Simulation summary

Sr2TiN2Br2 (space group I4/mmm), at 20 GPa / PBEsol / volume per atom: 15.8 Å³/atom
GeS, atomically thin sheet / PBE (remark: doubtful: it relaxed to a cell whose proportions differ from the given one's by over 8%) / CBM depth below vacuum: 3.34 eV
Pt₂Os (space group Immm) / r2SCAN / DOS within ~0.2 eV of EF: 1.301 states/eV per atom / ⟨vF⟩: 3.558 10⁵ m/s
AlGa₄InN₆ (space group Cm) / HSE06@PBE / computed min. direct gap: 2.936 eV
GaB₂As₃ (space group Imm2), (001)-plane biaxial strain: +1%, cell clamped out of plane / HSE06@PBE / computed band gap: 1.20 eV
AlGaInP₃ (space group P3m1) / PBE / computed band gap: 1.00 eV
ZrHfO₄ (space group P2₁), +3% (010) biaxial strain / GLLB-SC / computed band gap: 7.14 eV
BAl₃P₂As₂ (space group P3m1) / optB88-vdW / volume per atom: 19.9 Å³/atom
TaNbCSi (space group Pmm2) / LDA / E_form: -0.21 eV/atom
NaSb3O9 (space group P6/mmm), -2% biaxial strain in the (0001) plane / LDA / computed band gap: 0.00 eV
TaAg₂AsO₆ (space group R-3) / PBEsol / directionally averaged hole effective mass (harmonic mean): 1.842 m0
HgCd₃STe₃ (space group Pm), +0.5% (100) biaxial strain / PBEsol / elastic strain energy: 0.295 meV atom⁻¹ / average in-plane stress (tensile positive): 0.370 GPa